Simulation summary

| Formula | System | Theory | Remark | Result |
|---|---|---|---|---|
| gaseous GaMe3(py) | name: trimethyl(pyridine)gallium | r2SCAN-D4//ωB97X-D3(BJ) | not checked against measurements | vertical ionization energy 8.11 eV; adiabatic ionization energy (AIE) 7.21 eV; electron affinity (vertical) 0.21 eV; adiabatic electron affinity (AEA) 0.68 eV; VDE of the anion 0.87 eV |
| gaseous Y(NH2)(NMe2)2 | name: amidobis(dimethylamido)yttrium | PBE0-D3(BJ)//ωB97X-D3(BJ) | not checked against measurements | vertical ionization energy 7.04 eV; adiabatic ionization energy (AIE) 6.81 eV; adiabatic electron affinity (AEA) 0.39 eV; VDE of the anion 0.66 eV |
| gaseous La(NH2)(NMe2)2 | name: amidobis(dimethylamido)lanthanum | r2SCAN-D4//ωB97X-D3(BJ) | not checked against measurements | vertical ionization energy 6.51 eV; adiabatic ionization energy (AIE) 6.38 eV; electron affinity (vertical) 0.27 eV; adiabatic electron affinity (AEA) 0.36 eV; VDE of the anion 0.48 eV |
| gaseous NbCl4(OiPr) | name: tetrachloro(isopropoxo)niobium | B2GP-PLYP-D3(BJ)//ωB97X-D3(BJ) | not checked against measurements | vertical ionization energy 10.41 eV; electron affinity (vertical) 1.57 eV; adiabatic electron affinity (AEA) 2.58 eV; VDE of the anion 2.82 eV |
| gaseous YCl2(NHtBu) | name: (tert-butylamido)dichloroyttrium | B2GP-PLYP-D3(BJ)//ωB97X-D3(BJ) | not checked against measurements | vertical ionization energy 8.82 eV; adiabatic ionization potential with rearrangement of the cation 8.02 eV; electron affinity (vertical) 0.86 eV; adiabatic electron affinity (AEA) 1.00 eV; VDE of the anion 1.36 eV |
| gaseous NbCl4(OSiMe3) | name: tetrachloro(trimethylsiloxo)niobium | r2SCAN-D4//ωB97X-D3(BJ) | not checked against measurements | vertical ionization energy 9.66 eV; adiabatic ionization energy (AIE) 9.26 eV; electron affinity (vertical) 2.10 eV; adiabatic electron affinity (AEA) 2.57 eV; VDE of the anion 2.77 eV |
| gaseous TePh2 | name: diphenyltellurium | PBE0-D3(BJ)//ωB97X-D3(BJ) | not checked against measurements | vertical ionization energy 7.27 eV; adiabatic ionization energy (AIE) 7.16 eV |
| gaseous Sn(OH)(iPr-amd) | name: (N,N'-diisopropylacetamidinato)(hydroxo)tin | B2GP-PLYP-D3(BJ)//ωB97X-D3(BJ) | not checked against measurements | vertical ionization energy 7.78 eV; adiabatic ionization energy (AIE) 7.32 eV |
| gaseous La(NMe2)2(OH) | name: bis(dimethylamido)(hydroxo)lanthanum | r2SCAN-D4//ωB97X-D3(BJ) | not checked against measurements | vertical ionization energy 6.62 eV; adiabatic ionization energy (AIE) 6.25 eV; electron affinity (vertical) 0.30 eV; adiabatic electron affinity (AEA) 0.44 eV; VDE of the anion 0.51 eV |
| gaseous PtMe2(PMe3) | name: dimethyl(trimethylphosphine)platinum | PBE0-D3(BJ)//ωB97X-D3(BJ) | not checked against measurements | vertical ionization energy 7.60 eV; adiabatic ionization energy (AIE) 6.96 eV; electron affinity (vertical) 0.18 eV; adiabatic electron affinity (AEA) 0.35 eV; VDE of the anion 0.63 eV |
| gaseous YCl2(OtBu) | name: (tert-butoxo)dichloroyttrium | CCSD(T)//ωB97X-D3(BJ) | not checked against measurements | vertical ionization energy 10.31 eV; adiabatic ionization energy (AIE) 9.50 eV; electron affinity (vertical) 0.95 eV; adiabatic electron affinity (AEA) 1.14 eV; VDE of the anion 1.36 eV |
| gaseous Mn(CF3)(CO)4 | name: tetracarbonyl(trifluoromethyl)manganese | r2SCAN-D4//ωB97X-D3(BJ) | not checked against measurements | vertical ionization energy 9.15 eV; electron affinity (vertical) 1.88 eV; adiabatic electron affinity (AEA) 2.79 eV; VDE of the anion 3.24 eV |
| gaseous Sn(O2CH)2 | name: bis(formato)tin | CCSD(T)//ωB97X-D3(BJ) | not checked against measurements | vertical ionization energy 9.83 eV; adiabatic ionization energy (AIE) 9.33 eV; adiabatic electron affinity (anion optimises to a rearranged structure) 0.96 eV; VDE (rearranged anion) 1.96 eV |
| gaseous Hf(OMe)4(SMe2) | name: (dimethyl sulfide)tetramethoxohafnium | ωB97M-V//ωB97X-D3(BJ) | not checked against measurements | vertical ionization energy 8.97 eV; adiabatic ionization energy (AIE) 7.91 eV; adiabatic EA with the anion optimized to a complex of weakly interacting fragments 0.06 eV |